Simulation summary

B3NPAs [Cm] by MACE-MPA-0 (machine-learned potential) -> ΔHf -0.08 eV per atom